Compound; Case; Functional; Remark; Gallium-71 quadrupolar coupling C_Q [MHz]
InGaZnO4 in the amorphous phase; Ga atom (bonded to 4 O at 1.79 to 1.88 Å), melt-quench model no. 5, without defects; HSE06 on r2SCAN geometries; "such values missed their lab check; a learned potential made the glass"; 19.8